Within HSE06, CaMgPt4 intermetallic [No. 216] is found to have a calculated band gap of 0.00 eV.

Within PBEsol, VRe intermetallic [No. 166] is found to have a calculated band gap of 0.00 eV.

Within r2SCANh, KMgBiI6 (potassium magnesium bismuth iodide) [No. 149] (+0.5% biaxial strain in the (0001) plane) is found to have a calculated band gap of 3.69 eV.

Sb2Se2Te [R-3m] (+2% uniaxial strain along [11-20]) was studied in DD-RSH-CAM+SOC, where its calculated band gap equals 0.47 eV.

Sc3CoGa3Ge2 (scandium cobalt gallium germanide) [No. 189] (-0.75% uniaxial strain along [1-100]) was studied in HSE12s, where its calculated band gap equals 0.00 eV.

Within r2SCAN, Hf3NbAl12 intermetallic [No. 229] (on the lattice of Ti3NbAl12) is found to have a calculated band gap of 0.00 eV.

CeSeF [No. 194] (on the lattice of CeSF) was studied in r2SCAN, where its calculated band gap equals 0.00 eV.

Within r2SCAN, Ni5GaP (nickel gallium phosphide) [No. 123] is found to have a calculated band gap of 0.00 eV.